crystal	space group	system	method	remark	result
low quartz (silicon dioxide)	-	substitutional P impurity at the Si site complexed with a substitutional As impurity at the Si site (PSi–AsSi), charge -1, spin 1/2, about C1 symmetry, nucleus: As with 3 O at 1.82 to 2.07 Å, part of the defect and with the most spin	DD-PBE0 on HSE06 geometries	this charge is never the stable one; the isotropic part lacks core polarization	isotropic ⁷⁵As hyperfine coupling a -30.3 MHz; axial ⁷⁵As hyperfine coupling b (A∥ = a + 2b) 312 MHz
InGaZnO₄ in the amorphous phase	-	O atom (bonded to 3 In and 1 Ga; to 2 In and 1 Ga without the defect; 3.35 Å from the defect) at interstitial H (charge -1; as a hydroxyl; nearest metals Zn at 2.3 Å, Ga at 2.5 Å, Zn at 2.8 Å, Ga at 2.9 Å and Ga at 3.2 Å)	HSE06 on r2SCAN geometries	such values missed their lab check; a learned potential made the glass; it may ionize in a larger cell; metals trap two of the electrons, and in HSE06 such forms are almost never as stable as charge +1; includes a lasting rearrangement of the glass	quadrupole coupling C_Q of ¹⁷O 4.50 MHz
F interstitial in amorphous In-Zn-O (In:Zn = 1:2)	-	at a site where it rests at charge -1 as a fluoride ion, with F bonded to Zn at 2.19 Å, In at 2.29 Å, Zn at 2.37 Å, In at 2.50 Å, In at 2.56 Å, Fermi level at the conduction band minimum, against ½F2	HSE06 (relaxed in HSE06)	a learned potential made the glass; not checked against measurements; one site in one model	formation energy (charge -1) -2.89 eV
zinc-blende CdS	F-43m	interstitial As	r2SCAN meta-GGA	the spin is unsure; a lower state may be missing	unpaired electrons (charge +2) 1; unpaired electrons (charge +1) 0.0; unpaired electrons (charge 0) 1; local moment on the As atom (charge +2, in its PAW sphere) 0.28 μB; local moment on the As atom (charge 0, in its PAW sphere) 0.28 μB
a-GaZnO (Ga:Zn = 1:2)	-	Zn atom (neighbours O at 1.87, 1.93, 2.04 and 2.14 Å; nearest metal Ga at 2.83 Å; 2.54 Å from the defect) at an O vacancy (charge +2; the missing O was bonded to 1 Ga and 2 Zn; nearest metals Zn at 2.1 Å, Ga at 2.5 Å, Zn at 2.5 Å, Ga at 2.6 Å and Ga at 3.7 Å)	LAK ΔSCF on r2SCAN geometries	not checked against measurements; a learned potential made the glass; without the cell's charged background, about 0.2 eV higher per unit of positive charge	core-level Zn 2p binding-energy shift (relative to its element's mean in the defect-free film) 0.54 eV
a single Ag adatom on Ti(0001)	-	unreacted with the surface	RPBE	the same calculation in r2SCAN+rVV10 missed its lab check; the slab's magnetism may be an artefact	binding energy against the free atom (positive if bound) 2.40 eV
C at the asymmetric grain boundary (Σ75, 52.2°, (3 4̄ 0)/(2 1̄1 10)) in face-centered cubic Cu	-	lowest-energy configuration found, 4.17 solute atoms/nm²	LAK + Landauer transport	the same calculation in r2SCAN missed its lab check on pure metals' clean boundaries; the solute changed the boundary's structure; a lower structure may exist	specific resistance added to the clean boundary's 0.277 fΩ m²; specific resistance 0.479 fΩ m²; mean electron reflection probability 35.8 %; Landauer conductance per area 0.7484 ×10¹⁵ S/m²
hafnium orthosilicate	I4₁/amd	substitutional Ge impurity at the Hf site (GeHf), lowest-energy configuration for each charge state	DD-r2SCAN	not checked against measurements	transition level above valence band (0/-2) 4.97 eV; pressure coefficient of the transition level's height above the valence band (0/-2) 63 meV/GPa; pressure coefficient of the transition level's depth below the conduction band (0/-2) -39 meV/GPa
α-aluminium oxide	-	substitutional Gd impurity at the Al site (GdAl)	DD-RSH-CAM	-	lowest stable charge -2 e
wurtzite AlN with Ca on 8.33% of the cation sites and Hf on 8.33% of the cation sites	-	stress-free, one quasi-random Al40Ca4Hf4N48 cell	r2SCAN+rVV10	-	effective coordination number of N 3.7; mean bond length of N 1.917 Å
bond-breaking step H₂O* → OH* + H* on oxygen-precovered ruthenium (101̄5), 13.3 O nm⁻²	-	in-plane cell area 1.35 nm²	optB88-vdW//rev-vdW-DF2	the same calculation in rev-vdW-DF2 missed its lab check on clean surfaces' barriers; the layer rearranges into a higher form than its reference, and a lower one may exist; the barrier may be too high, as the path starts above the reactants' lowest state; the search may have missed a lower arrangement of the layer	activation barrier from the adsorbed reactant 1.91 eV; reverse activation barrier from the separately adsorbed products 0.82 eV
perovskite CaTiO3 with 1 Y for Ca and 1 Al for Ti in 8 formula units	-	one quasi-random cell, stress-free, space group P1	DFT-LDA	not checked against measurements	calculated band gap 2.48 eV